1. gaseous CH2FCHF, name: 1,2-difluoroethyl radical: CCSD(T)//ωB97X-D3(BJ) adiabatic ionization energy 8.52 eV
2. gaseous FeOCl2, name: dichlorooxoiron: ωB97M-V//ωB97X-D3(BJ) (remark: not checked against measurements; unsure, as CCSD(T) disagrees) adiabatic ionisation potential (AIP) for forming the rearranged cation 9.94 eV
3. gaseous AsCl3, name: arsenic trichloride: ωB97M-V//ωB97X-D3(BJ) (remark: not checked against measurements) adiabatic ionization energy 10.36 eV, adiabatic electron affinity (EA_a) 1.77 eV, first VDE of the corresponding monoanion 3.92 eV
4. gaseous ZrCl2(NC4H8), name: dichloro(pyrrolidino)zirconium: ωB97M-V//ωB97X-D3(BJ) (remark: not checked against measurements) adiabatic ionization energy 6.69 eV
5. gaseous In(tBu), name: (tert-butyl)indium: ωB97M-V//ωB97X-D3(BJ) (remark: not checked against measurements) adiabatic ionization energy 6.41 eV
6. gaseous CI3, name: triiodomethyl radical: PBE0-D3(BJ)//ωB97X-D3(BJ) adiabatic ionization energy 7.49 eV
7. gaseous SiFClBr, name: bromochlorofluorosilyl radical: PBE0-D3(BJ)//ωB97X-D3(BJ) adiabatic ionization energy 8.13 eV
8. gaseous GaMe2Et, name: ethyldimethylgallium: PBE0-D3(BJ)//ωB97X-D3(BJ) (remark: not checked against measurements) adiabatic ionization energy 7.94 eV
9. gaseous MoCl4I, name: tetrachloroiodomolybdenum: ωB97M-V//ωB97X-D3(BJ) (remark: not checked against measurements; unsure, as CCSD(T) disagrees; a ground state's spin is unsure) adiabatic ionization energy 9.22 eV
10. gaseous Zr(allyl)Cl2, name: (allyl)dichlorozirconium: ωB97M-V//ωB97X-D3(BJ) (remark: not checked against measurements) adiabatic ionization energy 6.88 eV
11. gaseous AsEt, name: ethylarsenic: ωB97M-V//ωB97X-D3(BJ) adiabatic ionization energy 8.33 eV
12. gaseous AlMe2(NSi2H6), name: (disilylamido)dimethylaluminium: CCSD(T)//ωB97X-D3(BJ) (remark: not checked against measurements) adiabatic ionization energy 8.95 eV, adiabatic electron affinity (EA_a) 0.29 eV, first VDE of the corresponding monoanion 1.23 eV
13. gaseous ZrF3(PH3), name: trifluoro(phosphine)zirconium: ωB97M-V//ωB97X-D3(BJ) (remark: not checked against measurements) adiabatic ionization energy 6.20 eV
14. gaseous HfO2, name: hafnium dioxide: B2GP-PLYP-D3(BJ)//ωB97X-D3(BJ) (remark: this method's mean absolute error is over its lab check's limit) adiabatic ionization energy 9.16 eV
15. gaseous MoCl4(NEt2), name: tetrachloro(diethylamido)molybdenum: PBE0-D3(BJ)//ωB97X-D3(BJ) (remark: not checked against measurements; the ion is at best metastable) adiabatic ionization energy 8.13 eV
16. gaseous InF2(NHMe2), name: (dimethylamine)difluoroindium: ωB97M-V//ωB97X-D3(BJ) (remark: not checked against measurements) adiabatic ionization energy 7.22 eV
17. gaseous Mo(O)Et, name: ethyloxomolybdenum: PBE0-D3(BJ)//ωB97X-D3(BJ) (remark: not checked against measurements; a ground state's spin is unsure) adiabatic ionisation potential (AIP) for forming the rearranged cation 7.31 eV, adiabatic electron affinity (EA_a) 0.81 eV, first VDE of the corresponding monoanion 0.85 eV
18. gaseous ZrF(OH), name: fluoro(hydroxo)zirconium: ωB97M-V//ωB97X-D3(BJ) (remark: not checked against measurements; a ground state's spin is unsure) adiabatic ionization energy 6.58 eV, vertical electron affinity (VEA) 0.79 eV, adiabatic electron affinity (EA_a) 0.88 eV
19. gaseous CH3NNH2: ωB97M-V//ωB97X-D3(BJ) (remark: not checked against measurements) adiabatic ionization energy 6.99 eV
20. gaseous PF2Br, name: bromodifluorophosphine: r2SCAN-D4//ωB97X-D3(BJ) (remark: not checked against measurements) adiabatic ionization energy 10.14 eV, adiabatic electron affinity (EA_a) 0.99 eV, first VDE of the corresponding monoanion 3.36 eV
21. gaseous RhOI, name: iodooxorhodium: PBE0-D3(BJ)//ωB97X-D3(BJ) (remark: not checked against measurements; a ground state's spin is unsure) adiabatic ionization energy 9.08 eV
22. gaseous CH3CHN: ωB97M-V//ωB97X-D3(BJ) (remark: not checked against measurements) adiabatic ionisation potential (AIP) for forming the rearranged cation 6.41 eV
23. gaseous MoH2Cl2, name: dichlorodihydridomolybdenum: PBE0-D3(BJ)//ωB97X-D3(BJ) (remark: not checked against measurements; a ground state's spin is unsure) adiabatic ionisation potential (AIP) for forming the rearranged cation 8.67 eV
24. gaseous GeBrI, name: bromoiodogermylene: ωB97M-V//ωB97X-D3(BJ) (remark: not checked against measurements) adiabatic ionization energy 9.26 eV, adiabatic electron affinity (EA_a) 1.77 eV
25. gaseous W(CO)2(N2), name: dicarbonyl(dinitrogen)tungsten: CCSD(T)//ωB97X-D3(BJ) (remark: not checked against measurements; a large triples correction) adiabatic ionization energy 7.60 eV
26. gaseous Al(iPr)Cl, name: chloro(isopropyl)aluminium: B2GP-PLYP-D3(BJ)//ωB97X-D3(BJ) adiabatic ionization energy 6.73 eV
27. gaseous ReO2Cl, name: chlorodioxorhenium: B2GP-PLYP-D3(BJ)//ωB97X-D3(BJ) (remark: not checked against measurements) adiabatic ionization energy 9.72 eV, vertical electron affinity (VEA) 2.01 eV, adiabatic electron affinity (EA_a) 2.29 eV, first VDE of the corresponding monoanion 2.56 eV
28. gaseous BMe(NH2)2, name: diamino(methyl)borane: B2GP-PLYP-D3(BJ)//ωB97X-D3(BJ) (remark: not checked against measurements) adiabatic ionization energy 9.08 eV
29. gaseous MoOI2, name: diiodooxomolybdenum: CCSD(T)//ωB97X-D3(BJ) (remark: not checked against measurements) adiabatic ionization energy 8.53 eV, adiabatic electron affinity (EA_a) 2.37 eV
30. gaseous MoClBr4, name: tetrabromochloromolybdenum: PBE0-D3(BJ)//ωB97X-D3(BJ) (remark: not checked against measurements; a ground state's spin is unsure) adiabatic ionization energy 8.81 eV
31. gaseous GeCl2(OtBu), name: (tert-butoxo)dichlorogermanium: PBE0-D3(BJ)//ωB97X-D3(BJ) (remark: not checked against measurements; the ion is at best metastable) adiabatic ionization energy 7.72 eV
32. gaseous Rh(C2H4)2, name: bis(ethylene)rhodium: B2GP-PLYP-D3(BJ)//ωB97X-D3(BJ) (remark: not checked against measurements; a ground state's spin is unsure) adiabatic ionization energy 6.85 eV